Within HSE06 ΔSCF on r2SCAN+rVV10 geometries, an O atom (in H5O3Si2; bonded to 2 O) of the adsorbed product of the step O-SiH2(SiH3)* + O3 → O-SiH(SiH3)(OOOH)* (earlier: Si3H8 binds at O-H and loses SiH3 as SiH4) on α-cristobalite SiO2(101) slab with single (Q3) silanols at a coverage of 4.9 nm⁻² (adsorbate coverage of 0.61 per nm²) (remark: its lab check passed, but had no case like this; the product may have lower forms; less sure, as electrons probably drifted into a level that the hole pulls down) is found to have an EB(O 1s) (adsorbate-free surface E_vac = 0, calibrated to one experimental line) of 540.64 eV and an EB(O 1s) − EB(substrate O 1s) of 2.69 eV.